DFT results

Q: What does PET-MAD-S 1.6 (machine-learned potential) give for WSO2 [Cmmm] (remark: doubtful: the cell and its end members may not have kept one structure)?
A: The ΔE_mix vs. P6/mmm WO3 and P6/mmm WS3 is 256.3 meV per atom.